With r2SCAN with HSE06 band edges, we obtain for Ti on the Al site in orthorhombic AgAlO2 a trap level Et − Ev (+/0) of 2.32 eV and a trap depth Ec − Et (+/0) of 0.07 eV.

Calculations on the (110) surface of MgTi3N4 [Cmmm] (ending in half a plane of MgTi over 2 N) with DFT (r2SCAN) yield a work function φ of 3.94 eV.

Calculations on a (100)-oriented surface of orthorhombic CdF3K (terminated by 2 F over K) with DFT (r2SCAN) yield a surface formation energy of 0.53 J m-2.

Calculations on interstitial Bi in BaBi2Mg2 [P-3m1] (at the allowed chemical potentials that minimize its formation energy) with r2SCAN+rVV10 with HSE06 band edges (remark: further charges may be stable) yield a formation energy in the -3 charge state with the Fermi level at the valence band maximum of 5.86 eV.

With hybrid DFT (HSE06), we obtain for La on the Hg site in BaHgSe2 [Pmc2_1] (2b (0.5, 0.14, 0.51)) (remark: further charges may be stable) a trap level Et − Ev (+/0) of 1.54 eV and a trap depth Ec − Et (+/0) of 0.02 eV.

With hybrid DFT (HSE06), we obtain for a (010)-oriented surface of DyP5 [P2_1/m] (terminated by P over P and P, from the bulk band edges) (remark: 4f levels left out) an ionisation energy of 5.56 eV.

Calculations on C on the O site in Cu2O7Sr4 [P2_1/c] (Wyckoff 4e, x = 0.0, y = 0.51, z = 0.77, equilibrated with the competing phases the compound would decompose into) with r2SCAN with HSE06 band edges (remark: further charges may be stable) yield a defect formation energy at mid-gap of 6.96 eV.

Calculations on Br11CsNb4 [Pmma] with r2SCAN+rVV10 with HSE06 band edges yield a p-type pinning energy E_pin(p) − E_VBM of -1.20 eV and an n-type Fermi-level limit below the conduction band edge of -0.24 eV.

With DFT (r2SCAN), we obtain for a (101)-oriented surface of GeP4SnZn2 [I-4] (terminated by P over Zn, P and Ge) a work function φ of 5.24 eV.

With DFT (r2SCAN), we obtain for dilute O on the C site in C2GaZr3 [P6_3/mmc] a dissolution enthalpy under solute-saturated conditions of 0.59 eV and a volume difference relative to the pure host of -3.8 Å³ per solute atom.

With r2SCAN with HSE06 band edges, we obtain for S on the O site in Li5O6Re [C2/m] (4i, frac. coords. 0.27 0 0.73, growth conditions minimizing the defect's E_form) (remark: further charges may be stable) a formation energy in the +4 charge state with the Fermi level at the valence band maximum of -6.60 eV, a formation energy in the +3 charge state with the Fermi level at the valence band maximum of -3.66 eV, a formation energy in the +2 charge state with the Fermi level at the valence band maximum of -2.32 eV, a formation energy in the +1 charge state with the Fermi level at the valence band maximum of 0.48 eV, a formation energy in the 0 charge state with the Fermi level at the valence band maximum of 2.33 eV and a formation energy in the -1 charge state with the Fermi level at the valence band maximum of 6.04 eV.

Calculations on P on the Te site in CdTe with hybrid DFT (HSE06) yield a spin magnetic moment in the -1 charge state of 0 μ_B.